Simulation summary

Task: estimate the r2SCAN+D4 result for D8m Mo₅Si₃.
Answer: net magnetic moment 0.00 μB per atom